DFT results

As4Cd5Mg (P-42m, No. 111) was studied in PET-OMAD-S (machine-learned potential), where its lowest ω_opt(Γ) (< 0 if imaginary) equals -60.96 cm-1.

Al8As7P (Pmm2, No. 25) was studied in GFN1-xTB (tight binding) (remark: without LO-TO splitting), where its highest phonon wavenumber at q = 0 (without LO–TO splitting) equals 407 cm-1.